Calculated properties

With DFT-HSE06, we obtain for Cr₄MgCu₃O₁₂ in Im3̄, cubic a theoretical Eg of 0.00 eV.
Calculations on C13H11N3O7 in P21 with r2SCAN+rVV10 yield an a-axis hole effective mass of 9.6 m_0 and a mh* (∥ b) of 9.8 m_0.
With r2SCAN+rVV10, we obtain for C₄H₁₄Br₄N₂Sn in P2₁/c, monoclinic a first-neighbor distance r(N–H) of 1.03 angstrom, a first-neighbor distance r(H–C) of 1.09 angstrom, a first-neighbor distance r(N–Sn) of 2.26 angstrom, a first-neighbor distance r(H–Br) of 2.49 angstrom and a first-neighbor distance r(Sn–Br) of 2.60 angstrom.
Calculations on U₂CuBa₃S₉ in Cm, monoclinic with r2SCAN+rVV10 yield a Cu-site Vzz of 10.1 ×10²¹ V/m², an asymmetry parameter of the electric field gradient at Cu of 0.04, an absolute value of the nuclear quadrupole coupling constant of copper of 53.9 MHz and a highest Cu NQR frequency of 27.0 MHz.
Calculations on Bi₄Ca₃Ba₂ in P2₁/c, monoclinic with r2SCAN+rVV10 yield a Ba 5p orbital occupancy per atom of 6.0, a barycentre of the filled part of the Ba 5p band referenced to the valence band edge Ev of -13.95 eV, a Bi 6s orbital occupancy per atom of 1.8, a barycentre of the filled part of the Bi 6s band referenced to the valence band edge Ev of -10.23 eV, a Bi 6p orbital occupancy per atom of 4.6 and a barycentre of the filled part of the Bi 6p band referenced to the valence band edge Ev of -1.71 eV.
With DFT-r2SCAN, we obtain for NiGe in P4/nmm, tetragonal a CIELAB lightness L* of 79, a color coordinate a* of 2, a b* coordinate in CIELAB colour space of 5 and a C*ab of 6.
With DFT-r2SCAN, we obtain for RuMoLaP₂ in I4̄m2, tetragonal a La 5d orbital occupancy per atom of 2.1, a mean energy of the filled lanthanum 5d states measured from the Fermi level of -2.75 eV, a La 4f orbital occupancy per atom of 0.2, a mean energy of the filled lanthanum 4f states measured from the Fermi level of -1.82 eV, a Mo 4d orbital occupancy per atom of 5.6 and a mean energy of the filled molybdenum 4d states measured from the Fermi level of -2.50 eV.
With DFT-r2SCAN, we obtain for AgCa₃Si₃ in C2/m, monoclinic a dNN(Si–Si) of 2.36 angstrom, a first-neighbor distance r(Ag–Si) of 2.61 angstrom and a first-neighbor distance r(Ca–Si) of 3.07 angstrom.
With DFT-r2SCAN, we obtain for Sc₆P₂Se₃S in C2/m, monoclinic a V/N of 19.4 Å³/atom.
Calculations on Cu₃Mg₂Y in P6₃/mmc, hexagonal with DFT-r2SCAN yield an interband imaginary permittivity ε″ at 0.5 eV of 106, an interband imaginary permittivity ε″ at 0.75 eV of 51, an interband imaginary permittivity ε″ at 1 eV of 35, an interband imaginary permittivity ε″ at 1.25 eV of 30, an interband imaginary permittivity ε″ at 1.5 eV of 22 and an interband imaginary permittivity ε″ at 2 eV of 9.2.
Calculations on Y₄PSeS₂ in P2/m, monoclinic with DFT-r2SCAN yield a mean energy of the filled sulfur 3p states measured from the Fermi level of -5.44 eV.
Calculations on SrTa2O6 in Pnma with r2SCAN shifted to the HSE06 gap yield a refractive index na at 589 nm of 2.09, a refractive index along the b axis at 589 nm of 2.16 and an index of refraction for c-polarized light (589 nm) of 2.05.
Calculations on Nd₁₀S₁₉ in P4₂/n, tetragonal with DFT-r2SCAN yield an electron effective mass of 0.40 m_0.
Calculations on Ba2PmSbO6 in Fm-3m with DFT-HSE06 (remark: 4f levels left out) yield a theoretical Eg of 5.72 eV.
With DFT-r2SCAN, we obtain for Pt₄Pd₂Y₂B in I4/mmm, tetragonal a CIELAB lightness L* of 78, a color coordinate a* of 0.00, a b* coordinate in CIELAB colour space of -4 and a C*ab of 4.
With DFT-r2SCAN, we obtain for Al₂TaTi₃C₂ in P3m1, trigonal a first-neighbor distance r(Ti–C) of 2.10 angstrom, a first-neighbor distance r(Ta–C) of 2.18 angstrom and a first-neighbor distance r(Ti–Al) of 2.86 angstrom.